Computed values

Formula  System  Functional  Remark  (2+/+) charge transition level above the VBM [eV]  (2+/+) charge transition level below the CBM [eV]  (+/0) charge transition level above the VBM [eV]  (+/0) charge transition level below the CBM [eV]  (0/-) charge transition level above the VBM [eV]  (0/-) charge transition level below the CBM [eV]
polar orthorhombic zirconium dioxide  point defect Mo(Zr)  r2SCAN with HSE06 band edges  less sure for a partly filled d or f shell; the host's gap may be too narrow  2.48  3.01  2.73  2.77  3.95  1.55